Si dangling bond (three O back bonds) near the SiO₂/Si(001) interface (model 2), 2.6 Å into the amorphous SiO2 from interface 1, total charge +1, reaction: Si-H → bare Si + H on a nearby anion; DFT-r2SCAN (remark: one path at one site in one model; the products have a lower arrangement; the same calculation in HSE06 missed its lab check); final-state energy vs. neutral passivated site plus a hole at EV of Si 3.28 eV